Calculated properties

- rhombohedral BiAlO3 [R3c], (11-20) surface, 10.7 Å film: MACE-MPA-0 (machine-learned potential) surface energy γ 0.76 J/m^2
- TaYC2 (10-10) [R-3m], 5.6 Å film: PET-OMAD-S (machine-learned potential) surface energy γ 3.01 J/m^2